DFT results

Compound & Space group & System & Functional & Remark & Result & expt. \\
\hline
CuZnSiPSe2 & I-42d & light: 638, lifetime: 1, gap: HSE06, bands: semilocal & HSE06, with r2SCAN's spin-orbit correction & - & theoretical band gap in the cell 1.89 eV & - \\
LaF3 & Fm-3m & - & r²SCAN & - & density 6.61 g/cm³; energy above competing phases 146 meV/atom; cohesive energy 6.00 eV/atom & LaF3 (P-3c1): density = 5.9 g/cm³ (293 K), cohesive energy = 6.13 eV per atom (heats of formation) \\
FeIn2Te4 & Cm & - & r2SCAN+rVV10 & the magnetic order is undecided & magnetic moment 0.19 μB/atom & - \\
Ba4FeNbO8 & P2_1/c & (100) surface & r2SCAN+U & - & surface energy 0.62 J/m2 & - \\
Fr2Te & Fm-3m & - & r2SCAN+rVV10 & - & formation energy -1.15 eV/atom & - \\
perovskite SrHfS3 & Pnma & - & r2SCANh & - & theoretical band gap 1.56 eV & - \\
Co5Si3 & I4/mcm & (211) surface & r²SCAN & - & surface energy 1.87 J/m2 & - \\
Cr2Ga3Si & P4mm & - & r²SCAN & - & largest atomic moment 3.42 μB; magnetisation 0.00 T; size of the spin polarisation at Fermi level 0.00 %; lead of parallel spins over the best other order -218 meV per magnetic atom & - \\
Nb3S4 & P63/m & - & r2SCAN+rVV10 & - & shear modulus 55 GPa; Young's modulus 139 GPa & - \\
Cr2Ge3O10 & Cm & - & r2SCAN+U+rVV10 & - & volume 9.3 Å³/atom & - \\
Fe3Al2 & I4_1/amd & - & r²SCAN & - & formation energy -0.18 eV/atom & - \\
Cd2AlAsS2 & Pmn2_1 & - & r2SCAN+rVV10 & - & formation energy -0.75 eV/atom & - \\
Ca3Sc & Pbcm & - & r²SCAN & the magnetic order is undecided & magnetic moment 0.16 μB/atom & - \\
LaSc2Ge3 & Pnma & - & r²SCAN & - & density 5.63 g/cm³; energy above competing phases 124 meV/atom; cohesive energy 4.74 eV/atom; states at Fermi level 0.55 per eV per atom & - \\
TlFeO2 & P2_1 & - & r2SCAN+U & - & magnetisation with spins free to turn 0.00 T; net moment per magnetic atom with spins free to turn 0.00 μB & - \\
BaMnSbSe4 & P2_1/c & - & r²SCAN & - & largest atomic moment 4.23 μB; magnetisation 0.00 T; size of the spin polarisation at Fermi level 0.00 %; lead of parallel spins over the best other order -55 meV per magnetic atom & - \\